Simulation summary

Pt(CH3)2(CO)2 adsorbed on Si-terminated PtSi(011) (axes b < a < c) precovered with 5.7 I per nm², 1.58 nm² cell
functional: RPBE//rev-vdW-DF2
remark: the same calculation in rev-vdW-DF2 missed its lab check on clean surfaces; the surface itself rearranges
adsorption energy, with more negative values meaning stronger binding: 0.28 eV

HNMe2 adsorbed on Si(111), with one F on each top Si atom, coverage 0.87 per nm², intact
functional: RPBE-D3//r2SCAN+rVV10
remark: not checked against measurements; an idealized termination
E_ad (negative values indicate attraction to the surface): -0.38 eV

MoCl4 on the Si-terminated (112) surface of tetragonal MoSi2 bearing 4.0 N(CH3)2 species per nm², 1.24 nm² cell
functional: rev-vdW-DF2
remark: this method missed its lab check on clean surfaces; the surface itself rearranges; a bond is so stretched that an adsorbate may be little more than its pieces; the layer rearranges into a higher form than its reference, and a lower one may exist; an adsorbed state may be short-lived
adsorption energy, with more negative values meaning stronger binding: -0.60 eV

(CH3)2NNH2 on Mo(110) with 5.3 preadsorbed Br atoms per nm², 1.12 nm² cell
functional: r2SCAN+rVV10//rev-vdW-DF2
remark: the same calculation in rev-vdW-DF2 missed its lab check on clean surfaces
adsorption energy, with more negative values meaning stronger binding: -1.24 eV
adsorption energy relative to that on the clean surface (positive = destabilized): 0.74 eV

SF6 adsorbed on fluorinated bixbyite Y2O3(111), with 3.1 bridging F per nm², coverage 0.52 per nm², intact
functional: RPBE-D3//r2SCAN+rVV10
remark: not checked against measurements
E_ad (negative values indicate attraction to the surface): -0.30 eV

Ru(chd)(CO)3 adsorbed on Ru(10-15) precovered with 11.8 H per nm², 1.69 nm² cell, chd: 1,3-cyclohexadiene
functional: rev-vdW-DF2
remark: this method missed its lab check on clean surfaces; an adsorbed state may be short-lived
adsorption energy, with more negative values meaning stronger binding: -2.41 eV

Al(CH3)2Cl adsorbed on Al-terminated RuAl(100) precovered with 1.9 chd per nm², 1.61 nm² cell, chd: 1,3-cyclohexadiene
functional: rev-vdW-DF2
remark: this method missed its lab check on clean surfaces
adsorption energy, with more negative values meaning stronger binding: -1.83 eV

octafluorocyclobutane adsorbed on bare hexagonal La2O3(0001), coverage 0.83 per nm², intact
functional: r2SCAN+rVV10
remark: not checked against measurements
E_ad (negative values indicate attraction to the surface): -0.59 eV